First-principles data

When a (11-20)-oriented hexagonal-diamond Ge surface in P6₃/mmc, no. 194 (4.1-Å-thick slab passivated with hydrogen) is calculated with RPBE, the conduction band minimum below the vacuum level is 2.39 eV.
When a nanosheet of epsilon-GaTe in P-6m2, no. 187 (2 monolayers) is calculated with LDA (remark: doubtful), the conduction band minimum below the vacuum level is 4.01 eV.
We ran HSE06@PBE on a (10-10)-oriented Na₂LiGa₃S₃Se₃ surface in P31m, no. 157 (5.6 Å slab) (remark: doubtful: the cells may differ in a second way, such as a distortion that only some of them made, so their differences needn't come from the stated change) and found that its conduction band minimum below the vacuum level is 2.95 eV.
When a (010)-oriented ordered Si₀.₅Ge₀.₅ surface in Imm2, no. 44 (5.9-Å-thick slab passivated with hydrogen) is calculated with PBEsol, the conduction band minimum below the vacuum level is 3.25 eV.
When a (11-20)-oriented SnZnSeTe surface in R3m, no. 160 (6.1 Å slab) is calculated with PBE, the conduction band minimum below the vacuum level is 4.16 eV.
We ran PBEsol on the (110) surface of CdSiBi2 in I-42d (4.6 Å film) and found that its conduction band minimum below the vacuum level is 4.19 eV.
We ran PBEsol on a (010)-oriented ordered Zr₀.₅Ti₀.₅O₂ surface in P2₁/m, no. 11 (3.8 Å slab) and found that its conduction band minimum below the vacuum level is 3.54 eV.
When a nanosheet of Bi₂Te₂Se (biaxial strain ε_∥ = -1%) is calculated with LDA, the conduction band minimum below the vacuum level is 4.59 eV.